r²SCAN gives VCrFe$_{4}$Pt$_{18}$ [I4/mmm] (remark: not the ground state) a D(E) averaged from about 0.4 eV below to about 0.4 eV above E$_{F}$ of 0.807 states/eV per atom, a spin polarization ratio near the Fermi energy of -1.45 % and a max. atomic spin moment m$_{s}$ of 3.616 Bohr magnetons.

LDA gives TaNbVWTe$_{8}$ [Cm] (biaxially strained by +4.5% in the (100) plane, cell otherwise fixed) a D(E) averaged from about 0.4 eV below to about 0.4 eV above E$_{F}$ of 0.641 states/eV per atom, a spin polarization ratio near the Fermi energy of -7.34 % and a max. atomic spin moment m$_{s}$ of 1.322 Bohr magnetons.